Calculated properties

Within r²SCAN, ScTa5C6 (C2/m) is found to have an average volume per atom of 11 A^3/atom.